Relaxed structures from a DFT study of C on O's site next to Hf on Zr's site in ZrO2 (P21/c); on the O site with 3 Zr at a mean 2.09 Å

They can include metastable forms, forms that only their symmetry keeps from distorting, and reference structures, such as a clean host or a free molecule. Many lattices were held, and may come from another functional. Learned potentials proposed many of the starting structures, and made any amorphous part.

A supercell with the defect (1 C, 1 Hf, 95 O and 47 Zr atoms, charge +3, net moment 1 μB), relaxed in HSE06:
144
Lattice="-4.2917 -10.4497 -5.2508 4.2917 -10.4497 5.2508 -11.1685 5.2249 5.2802" pbc="T T T"
Zr -3.39 -10.21 -3.721
O -4.989 -9.106 -2.733
O -4.702 -11.776 -2.557
O -4.488 -6.566 -2.493
O -7.752 -9.662 -1.916
O -2.636 -14.836 -1.779
O -2.661 -9.567 -1.831
O -2.585 -4.206 -1.837
Zr -6.078 -5.456 -1.533
Zr -6.008 -10.57 -1.403
Zr -3.824 -13.289 -1.084
Zr -8.961 -8.076 -1.096
Zr -3.786 -8.014 -1.078
O -2.054 -17.566 -0.886
O -7.207 -12.155 -0.877
O -2.126 -12.177 -0.809
O -12.394 -6.956 -0.778
O -7.24 -6.986 -0.822
O -2.087 -6.926 -0.774
O -0.188 -19.639 -0.111
O -5.383 -14.409 -0.118
O -0.23 -14.396 -0.123
O -10.53 -9.19 -0.095
O -5.346 -9.162 -0.077
O -0.234 -9.197 -0.102
O -10.56 -3.961 -0.091
O -5.368 -3.957 -0.124
O -0.247 -3.94 -0.123
O -4.903 -11.697 0.139
O -10.064 -6.513 0.137
O -4.932 -6.489 0.134
O -3.022 -3.413 0.745
O -3.088 -13.924 0.806
O -8.168 -8.776 0.751
O -3.015 -8.714 0.818
O -13.359 -3.494 0.845
O -8.222 -3.527 0.802
O -2.515 -0.731 0.884
Zr -1.361 -18.076 1.117
Zr -1.365 -12.866 1.089
Zr -6.474 -12.83 1.102
Zr -11.641 -7.626 1.128
Zr -6.5 -7.6 1.122
Zr -1.303 -7.622 1.123
Zr -1.236 -2.536 1.085
Zr -11.639 -2.389 1.144
Zr -6.536 -2.403 1.115
Zr -4.256 -15.451 1.548
Zr 0.903 -15.441 1.524
Zr 0.889 -10.348 1.503
Zr -9.393 -10.236 1.534
Zr -4.242 -5.001 1.533
Zr 0.953 -5.049 1.546
Zr -4.387 0.278 1.492
Zr -4.219 -10.211 1.563
Zr -9.414 -5.012 1.553
O -2.496 -16.508 1.782
O -7.677 -11.35 1.832
O -2.507 -11.317 1.83
O -2.517 -6.09 1.817
O -12.889 -6.139 1.855
O -7.706 -6.139 1.86
O -7.688 -0.906 1.865
O -5.824 -14.315 2.518
O -0.674 -14.345 2.514
O -10.972 -9.13 2.532
O -5.799 -9.081 2.527
O -10.983 -3.894 2.545
O -5.809 -3.866 2.509
O -0.622 -3.882 2.507
O -5.849 1.361 2.544
O -0.463 -9.125 2.577
O -0.219 -11.848 2.732
O -5.329 -1.315 2.736
O -5.355 -17.013 2.755
O -10.495 -11.809 2.764
O -5.349 -11.775 2.761
O -10.54 -6.578 2.765
O -0.22 -6.567 2.77
O -5.346 -6.535 2.751
O -10.519 -1.362 2.786
O -8.654 -14.781 3.44
O -3.498 -14.798 3.429
O -8.612 -9.526 3.402
O -3.459 -9.532 3.44
O -3.468 -4.3 3.386
O -8.646 -4.325 3.455
O -8.631 0.85 3.457
Zr -6.912 -10.658 3.733
Zr -1.794 -10.692 3.735
Zr -12.097 -5.445 3.74
Zr -6.924 -5.43 3.746
Zr -1.793 -5.441 3.728
Zr -12.08 -0.216 3.738
Zr -6.917 -15.886 3.754
Zr -12.06 -10.683 3.757
Zr -6.925 -0.248 3.765
O 1.535 -10.161 4.049
Hf 0.377 -13.31 4.141
Zr -4.661 -2.804 4.143
Zr -4.7 -13.286 4.162
Zr -9.791 -13.245 4.194
Zr -9.821 -8.07 4.163
Zr -4.688 -8.038 4.165
Zr -9.845 -2.851 4.2
Zr -9.769 2.354 4.159
Zr 0.42 -7.987 4.257
O -2.996 -12.18 4.449
O -8.117 -12.139 4.501
O -8.146 -6.898 4.523
O -2.977 -6.921 4.475
O -8.13 -1.751 4.508
C 1.711 -11.338 4.765
O -6.248 -9.172 5.146
O -6.228 -3.945 5.144
O -1.159 -9.176 5.166
O -10.967 3.906 5.331
O -10.966 -11.704 5.401
O -5.788 -11.72 5.398
O -0.732 -11.717 5.368
O -10.954 -6.495 5.394
O -5.789 -6.485 5.375
O -0.634 -6.504 5.361
O -10.927 -1.269 5.418
O -5.781 -1.278 5.375
O -9.054 -8.747 6.044
O -3.887 -3.485 6.023
O -3.935 -8.714 6.081
O -9.079 1.711 6.081
O 1.1 -8.56 6.169
O -9.073 -3.567 6.196
Zr -7.344 -7.636 6.357
Zr -2.24 -7.6 6.38
Zr -7.349 -2.407 6.37
Zr -5.057 -4.984 6.749
Zr -5.106 -10.241 6.791
O -8.568 -11.339 7.138
O -3.376 -6.08 7.087
O -8.522 -0.891 7.108
O -8.548 -6.166 7.254
O -6.66 -9.119 7.781
O -6.672 -3.898 7.778
O -6.126 -6.6 7.979
Zr -7.51 -5.425 8.96
